Simulation summary

## Ge₂WZr (#59)
PBE results
remark: doubtful: it includes the strain energy of another functional's geometry
heat of formation: -0.04 eV per atom

## GaIn₂N₄Sc (#156), under 5 GPa pressure
PBE results
atomic volume: 14.2 Å^3/atom

## magnetite (Fe3O4) (Fd-3m)
r2SCAN results
magnetic moment per atom: 0.57 μ_B/atom
expt.: saturation moment per atom = 0.586 μB (inverse spinel, low temperature)

## T1-phase NaNbO3 (Cmcm), -4.5% biaxial strain in the (001) plane
PBEsol results
remark: doubtful
harmonic mean of the directional hole effective masses: 2.151 m0

## BeHg₃Se₆Zn₂ (#8)
PET-MAD-S 1.6+D3(BJ) (machine-learned potential) results
VRH shear modulus G: 20.40 GPa
VRH-averaged elastic modulus E: 54.55 GPa
isotropic Poisson ratio (VRH): 0.337
polycrystalline longitudinal sound velocity: 3.485 km s⁻¹
transverse elastic wave velocity in the polycrystal: 1.729 km s⁻¹
Debye characteristic temperature from elastic data: 198.5 K

## YHfCoNi (Pmc21), +0.8% uniaxial strain along [100]
PBE results
electronic density of states near the Fermi level (within about 0.2 eV): 0.768 states/eV per atom
strain energy per atom: 0.098 meV per atom
axial stress under uniaxial loading (tensile positive): 0.406 GPa

## B2 RuZr
r2SCAN results
remark: without LO-TO splitting
highest optical phonon frequency at Γ: 189 cm-1

## W2MoS4Se2 (P3m1), -1% uniaxial strain along [0001]
PBE+D3(BJ) results
mean transverse normal strain: 0.060 %

## AsNb₂P (#7), uniaxial [100] strain of -0.5%
r2SCAN results
longest As bond length in the first coordination shell: 2.607 angstrom
mean transverse normal strain: 0.109 %

## face-centered cubic Ru
PBE results
electronic density of states near the Fermi level (within about 0.2 eV): 1.101 states/eV per atom
mean Fermi velocity ⟨v_F⟩: 6.757 10⁵ m/s
VRH shear modulus G: 184.4 GPa
VRH-averaged elastic modulus E: 460.7 GPa
elastic stiffness coefficient c11: 470.8 GPa
elastic stiffness coefficient c12: 223.9 GPa
expt.: Ru (P63/mmc): shear modulus = 172.7 GPa, Young's modulus = 414 GPa (annealed)

## LiH2N (P42/ncm)
PBE results
remark: doubtful: it includes the strain energy of another functional's geometry
heat of formation: -0.45 eV per atom
expt.: LiH2N (I-4): formation enthalpy = -179.5 kJ/mol (single crystal, 298 K)

## AlGaP₂ (#115)
PBEsol results
a-axis length: 3.859 angstrom
length of lattice vector c: 5.450 angstrom
theoretical density: 3.246 g/cm³
avg. NN distance r_NN: 2.361 angstrom
min. Ga–1NN distance: 2.361 angstrom
longest Ga bond length in the first coordination shell: 2.361 angstrom

## GeO₆SnZn₂ (#146), biaxially strained by -0.75% in the (0001) plane
HSE06@PBE results
remark: doubtful: the step to a band edge, which was taken from another method's bands, may not hold here
computed E_g: 2.96 eV

## FeMgO₂ (#123)
PBEsol results
magnetic moment per atom: 0.68 μ_B/atom

## Mg₂O₃Zn (#164), uniaxial [0001] strain of +0.8%
HSE06@PBE results
computed E_g: 4.94 eV

## GeSn (Fm-3m)
CHGNet 0.3.0 (machine-learned potential) results
VRH shear modulus G: 11.25 GPa
VRH-averaged elastic modulus E: 31.71 GPa
elastic stiffness coefficient c11: 119.0 GPa
elastic stiffness coefficient c12: 27.92 GPa
elastic stiffness coefficient c44: 1.93 GPa
isotropic Poisson ratio (VRH): 0.409

## AgBiEu (#194), biaxially strained by +3% in the (0001) plane
PBEsol results
ε_⊥ (normal to the (0001) plane): -4.182 %

## α-quartz SiO2 (P3121)
PBEsol results
heat of formation: -2.88 eV per atom
expt.: formation enthalpy = -910.9 kJ/mol (low quartz (α-quartz), 298 K)

## Cd₂S₃Se₂Zn₃ (#160), biaxially strained by -0.8% in the (0001) plane
WC results
electron band mass: 0.13 m0

## HfN₃TiV (#164), P-3m1 ordered phase, 33% dissimilar pairs
PW91 results
remark: doubtful: it includes the strain energy of another functional's geometry
heat of formation: -1.44 eV per atom

## As₂B₃Sb (#44), lattice fixed to that of B₃P₂Sb
PBE results
Debye characteristic temperature from elastic data: 621.6 K

## defect chalcopyrite Al₂HgTe₄
HSE06@PBE results
computed E_g: 1.81 eV

## IrCu3 (Cmmm), at 8 GPa
AM05 results
electronic density of states near the Fermi level (within about 0.2 eV): 0.540 states/eV per atom
mean Fermi velocity ⟨v_F⟩: 5.145 10⁵ m/s

## BiIn (#129)
MACE-MPA-0 (machine-learned potential) results
incompressibility: 21 GPa